## Nb in place of one Rh atom 2.2 Å below the stepped Rh(211) surface
rev-vdW-DF2 results
h_Nb above the clean-surface top atomic plane: -2.14 angstrom
Nb displacement from the ideal lattice site: 0.10 angstrom
minimum Nb–Rh interatomic distance: 2.57 angstrom
partial charge on Nb from Bader analysis: 1.42 e
largest atomic displacement in the host lattice: 0.06 angstrom